Computed values

[PBEsol] half-Heusler MgCuBi [F-43m], (110)-oriented surface, 4.5 Å film: mean distance to the nearest neighbour = 2.600 Å, distance between the film's outermost nuclei = 2.460 Å, shortest distance between two atoms = 2.542 Å
[PBEsol] InB5N6 [Cm]: volume = 8 Å³ per atom
[PBEsol] Fe2TeSe [R-3m], (11-20) surface, 7.3 Å film (remark: doubtful): surface energy = 0.9 J/m²
[PBEsol] Li5NCl2 [R-3m], (11-20)-oriented surface, 7.2 Å film: surface energy = 0.5 J/m²
[r2SCAN] YAl2N3 [P21/m], oxygen substitutional on nitrogen (next to 3 Al and 3 Y), 1 in 12: lattice constant a = 5.687 Å, lattice constant b = 3.014 Å, lattice constant c = 7.468 Å, mean distance from the doped site to its 6 nearest neighbours = 2.277 Å, change in volume per atom = -1.195 %
[PBEsol] Al4PBi2Sb [I-42m]: mean electron effective mass = 0.26 electron masses
[PBEsol] W2Re [Fmmm]: volume = 15 Å³ per atom
[PBEsol] C [Fd-3m], substitutional nitrogen, 6.25% N: lattice constant a = 3.568 Å, mean distance from the doped site to its 4 nearest neighbours = 1.603 Å, change in volume per atom = 1.162 %
[r2SCAN] geikielite (MgTiO3), (0001)-oriented surface, 4.6 Å film: calculated smallest direct gap = 3.946 eV [experiment: bulk MgTiO3 (R-3): band gap = 3.7 eV (298 K)]
[PBEsol] CaMg3 [Fm-3m], zinc substitutional on magnesium (next to 8 Mg), 1 in 24: density of states within about 0.4 eV of the Fermi level = 0.520 states/eV per atom
[LDA] 1T-TiSe2: formation energy = -1.2 eV per atom
[HSE06] CrOCl [Pmmn], sheet, 1 layer: ionization potential = 7.6 eV
[PW91] GaAl3PSb2As [Pm]: calculated band gap = 0.3 eV
[HSE06] MgSiO3 [C2/m]: calculated widest gap near the Fermi level = 6.487 eV, calculated gap between filled and empty levels = 6.487 eV [experiment: MgSiO3 (enstatite, Pbca): band gap = 8.8 eV (300 K, normal-incidence specular reflectance)]
[WC] rock-salt SrTe: formation energy = -1.9 eV per atom
[vdW-DF-C09] Li2PdH4 [I4/mmm], neutral H interstitial, 28-atom cell: calculated widest gap near the Fermi level = 1.021 eV, calculated gap between filled and empty levels = 0.000 eV